According to HSE06 (relaxed in HSE06), the fluorine-on-oxygen substitutional defect in InGaZnO<sub>4</sub> (amorphous, 3 K/ps cooling) (3-fold O site, pre-defect distances 1.84/1.86 Å to Ga and 2.20 Å to In) (remark: a learned potential made the glass; not checked against measurements; one site in one model) has a reaction energy for filling the oxygen vacancy with ½F<sub>2</sub> (charge state 0 → +1, Fermi level at the CBM, negative if favorable) of -4.07 eV and a reaction energy for filling the oxygen vacancy with ½F<sub>2</sub> (charge state +2 → +1, Fermi level at the CBM, negative if favorable) of -5.95 eV.